DFT results

Compound, System, Functional, Remark, Zn 2p3/2 XPS binding energy referred to the vacuum level of the surface before adsorption and calibrated to a single measured peak [eV]
clean a-InGaZnO4 slab, "surface Zn atom (bonded to 3 O, and to N of the adsorbate; 1.6 Å below the adsorbate-free surface's top heavy atom) beside reacted trisilylamine (split into H8NSi3 (on O and Zn) and H (on Ga)), adsorption density 0.86 nm⁻²", HSE06 ΔSCF on r²SCAN+rVV10 geometries, "its lab check passed, but had no case like this; one small patch, and a learned potential made the glass; its calibration, in a metal, may not carry over; other products may be lower", 1027.59
"hydroxylated wurtzite ZnO(0001), with 5.6 bridging OH per nm²", "surface Zn atom (bonded to 4 O; 1.2 Å below the adsorbate-free surface's top heavy atom; one of 2 alike) beside the adsorbed product of the step OH* + aniline → NHPh* + H2O, coverage 0.92 per nm²", PBEsol ΔSCF on r²SCAN+rVV10 geometries, "the slab has an unscreened polarization field; the slab's own field lowers the top's lines by roughly 0.2 eV against the substrate's; its calibration, in a metal, may not carry over; the product may have lower forms", 1024.31